Simulation summary

crystal & symmetry & system & functional & remark & result \\
\hline
diamond (C) & - & $\mathrm{C_{i}}$-$\mathrm{S_{C}}$ complex, charge +2, C1 symmetry, atom: the defect's C, with 3 C and 1 S as neighbours & r²SCAN & - & Einstein frequency along the stiffest axis (all other atoms fixed) 1454 cm^-1; single-atom vibrational frequency along the axis of intermediate stiffness with all other atoms frozen 1032 cm^-1; Einstein-oscillator wavenumber ν̃_E for one atom vibrating along its axis of smallest force constant in an otherwise rigid lattice 839 cm^-1 \\
3C-SiC & - & $\mathrm{B_{Si}}$-$\mathrm{B_{C}}$ complex, 3C polytype, charge +1, C3v symmetry, atom: the defect's B nearest to C, with 3 C as neighbours & r²SCAN & a nearby empty level may soften the modes too much; may depend on the cell's size and k-points & Einstein frequency along the stiffest axis (all other atoms fixed) 726 cm^-1; single-atom vibrational frequency along the axis of intermediate stiffness with all other atoms frozen 713 cm^-1; Einstein-oscillator wavenumber ν̃_E for one atom vibrating along its axis of smallest force constant in an otherwise rigid lattice 580 cm^-1 \\
alpha-Al2O3 & R-3c & F on O's site, charge -1, C1 symmetry, atom: the defect's F, with 2 Al as neighbours & PBEsol at r2SCAN's lattice & - & Einstein frequency along the stiffest axis (all other atoms fixed) 515 cm^-1 \\
GaN & - & $\mathrm{Be_{i}}$-$\mathrm{Be_{Ga}}$ complex, charge +1, Cs symmetry, atom: the defect's Be with the longer distance to its nearest N, with 4 N, 1 Be and 3 Ga as neighbours & r²SCAN & - & Einstein frequency along the stiffest axis (all other atoms fixed) 732 cm^-1; single-atom vibrational frequency along the axis of intermediate stiffness with all other atoms frozen 646 cm^-1; Einstein-oscillator wavenumber ν̃_E for one atom vibrating along its axis of smallest force constant in an otherwise rigid lattice 445 cm^-1 \\